Calculated properties

We ran transition-state theory on optB88-vdW//r2SCAN+rVV10 (no better than guessing on published processes) on the initial uptake of bis(ethylcyclopentadienyl)ruthenium after the inhibitor benzotriazole (100 Pa; a full layer wherever it stays) on Ru(0001) (bare) against a-Si₃N₄ terminated by NH₂ at 4.3 per nm² and NH at 4.3 per nm² (partial pressure of the precursor: 10 Pa) (remark: r2SCAN+rVV10 missed its lab check on sticking probabilities; first steps on ideal surfaces, not a film's selectivity; one patch of a glass that a learned potential made; the slab has a lower form; this approach missed its lab check on selectivity; uptake on Ru(0001) may be too high; uptake on Si3N4 may be too low) and found that its log10 of the uptake rate on Ru(0001) over that on Si3N4 (150 °C) is 69.6, its log10 of the uptake rate on Ru(0001) over that on Si3N4 (250 °C) is 57.4 and its log10 of the uptake rate on Ru(0001) over that on Si3N4 (350 °C) is 48.9.